First-principles data

TiSc₂O₅ [Cmc2₁, orthorhombic]; the study of doping limits (r²SCAN, against HSE06's band edges); n-type doping limit (E_CBM − EF): 0.49 eV; p-type dopability limit above the valence band edge: 2.62 eV
Ti₅Te₈ [R3, rhombohedral]; GGA-PBEsol; crystallographic density Dx: 6.64 g/cm³; energy relative to competing phases: 23 meV atom⁻¹; DOS at EF: 0.80 per eV per atom
SnCu₅La [Pnma, orthorhombic]; r²SCAN; net spin moment: 0.0 μB/atom
ordered Hg₀.₅Cd₀.₅Se₀.₄S₀.₆ [P2, monoclinic]; r²SCAN+rVV10; cell volume per atom: 27 A^3/atom
(0001) Pt₃Ir₅Mo surface [R3̄m, rhombohedral]; r²SCAN; surface formation energy: 1.5 J m-2
Sn₁₅MoGe₈Si₈ [C2, monoclinic]; r²SCAN; crystallographic density Dx: 5.03 g/cm³; atomisation energy per atom: 3.68 eV atom⁻¹
Zn16MoSi15N32 [P1]; r²SCANh; calculated E_gap: 2.3 eV
half-Heusler PdScSb [F4̄3m, cubic]; r²SCAN; E_form: -1.1 eV atom⁻¹
Ir₄Pt₃PdNi₈O₃₂ [Pmm2, orthorhombic]; r²SCAN; maximum local moment m_max: 1.49 μ_B; μ0M: 0.01 T; Fermi-level spin polarization magnitude: 12 %; energy advantage of parallel spin alignment over the best alternative arrangement: -8 meV per magnetic atom
(120) ordered Mg₀.₇₅Zn₀.₂₅S surface [Pmn2₁, orthorhombic]; r²SCAN; surface formation energy: 0.6 J m-2
V4Pd2C3 [C2/m]; DFT-LDA; cell volume per atom: 11 A^3/atom
rhombohedral Sb₂Te₃; HSE; calculated direct gap Eg^dir: 0.43 eV; calculated SOC-corrected band gap: 0.00 eV [experiment: band gap 0.3 eV (rhombohedral)]
HfY₁₃Ge₇Se₇ [C2, monoclinic]; HSE; net spin moment: 0.0 μB/atom
ThPb₂O₄ [P4/nmm, tetragonal]; r²SCAN+U; G: 28 GPa; Young's modulus E: 68 GPa
Cu4S3 [P-3m1], no spin; r²SCAN; crystallographic density Dx: 4.70 g/cm³; atomisation energy per atom: 3.73 eV atom⁻¹; DOS at EF: 0.272 per eV per atom
Al₃RuCo₂ [P3̄m1, trigonal]; r²SCAN, from the Fermi surface; mean plasma frequency: 5.08 eV
Mo₂WC₃ [P6̄m2, hexagonal]; r²SCAN; bulk modulus B: 377 GPa
PdRu [P4/nmm, tetragonal]; r²SCAN; E_form: 0.1 eV atom⁻¹
(110) TiPb₂O₄ surface [P4₂/mbc, tetragonal], against: water; r²SCAN+rVV10 (remark: the crystal distorts in a learned potential); ionization potential (semilocal DFT): 4.55 eV; semilocal EA: 2.55 eV
Cu₂TaSi₂ [P3̄m1, trigonal]; r²SCAN; net spin moment: 0.0 μB/atom
SnMg₇ScCa [P4/mmm, tetragonal]; r²SCAN; E_form: -0.1 eV atom⁻¹
Al₂Be₃PbO₇ [P6₃mc, hexagonal]; r²SCAN; net spin moment: 0.0 μB/atom
Pt₂CrMg [P4/mmm, tetragonal]; r²SCAN; maximum local moment m_max: 3.46 μ_B; μ0M: 0.00 T; Fermi-level spin polarization magnitude: 0.00 %; energy advantage of parallel spin alignment over the best alternative arrangement: -57 meV per magnetic atom
ordered Mg₀.₆Zn₀.₄O [C2/m, monoclinic], chromium-on-magnesium substitution (Cr_{Mg}); r²SCAN, against HSE06's band edges; donor ionization energy ΔED from the conduction band edge: 0.23 eV; depth of the deepest energy level introduced by chromium: 0.75 eV